Calculated properties

DFT (r2SCAN) gives the (010) In2O5Sr2 surface (C2/m, no. 12) (top layer In2O5Sr2, then In2O5Sr2) a perpendicular relaxation of the outermost strontium atoms away from the slab's central plane of -0.03 Å and a perpendicular relaxation of the outermost indium atoms away from the slab's central plane of -0.08 Å. r2SCAN with HSE06 band edges predicts that a boron-site vacancy (V_B) in B2BaF8 (C2/m, no. 12) has a N_unpaired (q = +1) of 0.00, a N_unpaired (q = 0) of 1, a N_unpaired (q = -1) of 0.00, a N_unpaired (q = -2) of 1 and a N_unpaired (q = -3) of 0.00.